Calculated properties

Formula	Space group	System	Theory	Remark	Defect formation energy [eV]
ordered V<sub>3</sub>Ge<sub>0.5</sub>Si<sub>0.5</sub>	No. 200	neutral vacancy on the Si sublattice, 32-site supercell, all Δμ = 0 relative to the elemental phases	PW91	doubtful: it includes the strain energy of another functional's geometry	4.85
Cl<sub>8</sub>Li<sub>6</sub>Mg Suzuki phase	-	neutral vacancy on the Cl sublattice (5-fold site), 30-site supercell, all Δμ = 0 relative to the elemental phases	PBE+D3	doubtful: it includes the strain energy of another functional's geometry	4.72
Cl<sub>2</sub>MoP<sub>2</sub>W	No. 156	neutral vacancy on the P sublattice (next to 3 Mo), 24-site supercell, all Δμ = 0 relative to the elemental phases	DFT (PBE)	doubtful: it includes the strain energy of another functional's geometry	2.17
ZrP	Fm-3m	neutral Zr vacancy, 32-atom cell, P-rich	DFT (r2SCAN)	doubtful	0.01
IrPtNiAl3	P4mm	neutral Al vacancy (next to 6 Al, 4 Ir and 4 Ni), 24-atom cell, from the pure elements	PET-OMat-S (machine-learned potential)	-	2.40
LuO<sub>7</sub>ScSi<sub>2</sub>	No. 5	neutral vacancy on the Si sublattice, 33-site supercell, all Δμ = 0 relative to the elemental phases	DFT (PBE)	-	14.96
FLaMg<sub>2</sub>Te<sub>3</sub>	No. 187	neutral vacancy on the F sublattice, (0001) biaxial strain ε = +1.6% (indexed on the ordered crystal's axes), 28 atoms per cell, elemental reference states	SevenNet-l3i5 (machine-learned potential)	-	4.89
Be<sub>2</sub>NbSi<sub>2</sub>Y	No. 164	neutral Si-on-Nb antisite, (0001) biaxial strain ε = +2% (indexed on the ordered crystal's axes), 24 atoms per cell, elemental reference states	PET-OMat-S (machine-learned potential)	-	3.45
ordered AlAs<sub>0.5</sub>P<sub>0.5</sub>	No. 156	neutral Al interstitial, 48-site supercell, all Δμ = 0 relative to the elemental phases	PBEsol+D3(BJ)	doubtful: it includes the strain energy of another functional's geometry	2.95
GeO<sub>6</sub>Si<sub>2</sub>	No. 5	neutral vacancy on the O sublattice (site 1 of 3), 36-site supercell, all Δμ = 0 relative to the elemental phases	SevenNet-l3i5 (machine-learned potential)	-	4.27
ordered Ga<sub>0.2</sub>Al<sub>0.8</sub>P	No. 8	neutral vacancy on the P sublattice (site 2 of 5), 30-site supercell, all Δμ = 0 relative to the elemental phases	MACE-MPA-0+D3(BJ) (machine-learned potential)	-	2.98
HfNI (hafnium nitride iodide)	-	neutral vacancy on the N sublattice in a sheet, biaxial strain ε<sub>∥</sub> = -2%, cell size 24 atoms, pure-element references	revPBE	doubtful: it includes the strain energy of another functional's geometry	3.45
ordered Hf<sub>0.75</sub>Ti<sub>0.25</sub>S<sub>2</sub>	No. 10	neutral Ti interstitial, 24-site supercell, all Δμ = 0 relative to the elemental phases	DFT (r2SCAN)	doubtful: it includes the strain energy of another functional's geometry	-1.98
Ca3Ag3P2As	P31m	neutral Ag vacancy, 27-atom cell, from the pure elements	DFT-LDA	doubtful: it includes the strain energy of another functional's geometry	0.90
wurtzite silicon carbide	-	neutral Si-on-C antisite, C-rich limit, 36-atom supercell	DFT (PBE)	-	4.80
AlN<sub>2</sub>Ni<sub>6</sub>Tl	No. 123	neutral vacancy on the Ni sublattice (14-fold site), 40-site supercell, all Δμ = 0 relative to the elemental phases	PET-OMat-S (machine-learned potential)	-	0.83
rutile SnO2	P42/mnm	neutral H interstitial, under +3% of biaxial strain in the (001) plane, 24-atom cell, O-rich	revPBE+D3(BJ)	doubtful: it includes the strain energy of another functional's geometry	0.55
Al<sub>2</sub>Ti	No. 65	neutral interstitial C, Ti-rich limit, 36-atom supercell	SevenNet-l3i5 (machine-learned potential)	-	-0.07
wurtzite ZnS	P63mc	neutral S vacancy, under -0.5% of biaxial strain in the (0001) plane, 36-atom cell, Zn-rich	PET-OMat-S (machine-learned potential)	-	1.93
half-Heusler MnPtSb	-	neutral Sb interstitial, 24-site supercell, all Δμ = 0 relative to the elemental phases	PET-OMat-S (machine-learned potential)	-	2.01
SiGe	P3m1	neutral Ge interstitial, under +1.5% of biaxial strain in the (0001) plane ({111} on the underlying cubic axes), 24-atom cell, Ge-rich	SevenNet-0 (machine-learned potential)	-	2.24
ordered Cd<sub>0.5</sub>Zn<sub>0.5</sub>S	No. 115	neutral S interstitial, 32-site supercell, all Δμ = 0 relative to the elemental phases	PBE+D3(BJ)	doubtful: it includes the strain energy of another functional's geometry	1.38
Sn2SiGeO8	Immm	neutral Ge-on-Sn antisite, 24-atom cell, from the pure elements	DFT (r2SCAN)	-	0.24
BaPdF4	I4/mcm	neutral H interstitial, 24-atom cell, from the pure elements	DFT (PBEsol)	doubtful: it includes the strain energy of another functional's geometry	0.29